Q: What does r2SCAN+rVV10 give for C12H8CoN10 [C2/m]?
A: The energy above hull is 331 meV/atom, the cohesive energy is 5.12 eV/atom and the density is 1.66 g/cm³.

Task: estimate the r2SCAN+rVV10 result for K6OS6Ti2 [P21/c, No. 14].
Answer: electron mass (along b) 4.4 m_e, electron mass (along c) 4.9 m_e and electron mass (normal to the bc plane) 11 m_e

Q: What does r2SCAN+U give for O12SrV7 [C2/m, No. 12]?
A: The calculated whole band gap of the insulating spin is 3.90 eV.

Task: estimate the r2SCAN meta-GGA result for C2LaMnRu [I-4m2, No. 119] (remark: metallic, and in good metals electrons carry most of the heat).
Answer: bulk over shear modulus 2.34, longitudinal sound speed 5.51 km/s, transverse sound speed 2.87 km/s, mean sound speed 3.22 km/s, Debye temperature 398 K and minimum lattice thermal conductivity 1.1 W/(m K)

Q: What does r2SCAN meta-GGA give for Mn2MoSe4 [P1]?
A: The states at the Fermi level per eV per atom of its element (Mn 3d) is 0.30, the states at the Fermi level per eV per atom of its element (Mo 4d) is 0.48 and the states at the Fermi level per eV per atom of its element (Se 4p) is 0.13.

Task: estimate the r2SCAN meta-GGA result for Rh5Ir7 [C2/m].
Answer: states at Fermi level with spin-orbit coupling 1.06 per eV per atom and cohesive energy with spin-orbit coupling 5.92 eV/atom

Task: estimate the r2SCAN meta-GGA result for Ca2N4TaY [P2/m, No. 10].
Answer: electrons per atom (filled shells, Y 4d) 1.5, band centre from the valence band top (filled shells, Y 4d) -2.60 eV, electrons per atom (filled shells, Ta 5d) 2.7, band centre from the valence band top (filled shells, Ta 5d) -3.45 eV, electrons per atom (filled shells, N 2p) 4.4 and band centre from the valence band top (filled shells, N 2p) -2.38 eV

Task: estimate the r2SCAN meta-GGA result for GaHfPd4Zn2 [P4/mmm, No. 123].
Answer: electrons per atom (filled shells, Hf 5d) 2.9, band centre from the Fermi level (filled shells, Hf 5d) -3.35 eV, electrons per atom (filled shells, Pd 4d) 9.3, band centre from the Fermi level (filled shells, Pd 4d) -3.80 eV, electrons per atom (filled shells, Zn 3d) 10 and band centre from the Fermi level (filled shells, Zn 3d) -7.63 eV

Task: estimate the r2SCAN+rVV10 result for Ba3Cu2Rb2S10Sb2 [C2/m, No. 12].
Answer: quadrupole coupling size (Cu) 13.2 MHz, highest NQR line (Cu) 7.29 MHz, field gradient Vzz (Sb) -27.2 ×10²¹ V/m², field gradient's asymmetry (Sb) 0.05, quadrupole coupling size (Sb) 358 MHz and highest NQR line (Sb) 107 MHz

Q: What does r2SCAN+rVV10 give for BaLiScTe3 [Cmcm, No. 63]?
A: The energy above hull is 11 meV/atom, the cohesive energy is 4.22 eV/atom, the density is 5.30 g/cm³ and the formation energy with spin-orbit coupling is -1.615 eV/atom.

Task: estimate the r2SCAN meta-GGA result for CuGe3Ni12 [P4/mmm, No. 123] (remark: metallic, and in good metals electrons carry most of the heat).
Answer: bulk over shear modulus 2.32, longitudinal sound speed 5.96 km/s, transverse sound speed 3.12 km/s, mean sound speed 3.49 km/s, Debye temperature 467 K and minimum lattice thermal conductivity 1.4 W/(m K)

Task: estimate the r2SCAN+rVV10 result for C15H13ClN2O3 [P-1].
Answer: nearest neighbours (H–O) 0.98 Å, nearest neighbours (H–N) 1.04 Å, nearest neighbours (C–H) 1.08 Å, nearest neighbours (C–O) 1.22 Å, nearest neighbours (C–N) 1.32 Å and nearest neighbours (C–C) 1.37 Å

Q: What does r2SCAN meta-GGA give for Sr2Zn2Sn3 [Cmcm]?
A: The calculated band gap with spin-orbit coupling is 0.00 eV.

Q: What does r2SCAN shifted to the HSE06 gap with spin–orbit coupling give for Ba5Bi2OTe [P4/mmm, No. 123]?
A: The refractive index at 589 nm (across c) is 2.90 and the refractive index at 589 nm (along c) is 3.04.

Q: What does r2SCAN meta-GGA give for Au2Ca2InPd5 [P4/mbm, No. 127]?
A: The permittivity at 633 nm (ε1) is -2.0 and the permittivity at 633 nm (ε2) is 15.

Task: estimate the r2SCAN shifted to the HSE06 gap result for tetragonal Ruddlesden-Popper Hf2O7Sr3.
Answer: refractive index at long wavelengths 1.91, electronic permittivity 3.66, refractive index at 589 nm 1.94, birefringence at long wavelengths 0.021, birefringence at 589 nm 0.022 and Abbe number 43